IrNi3Cu4 [Cmm2] was studied in DFT (PBEsol), where its net spin moment equals 0.12 μB/atom.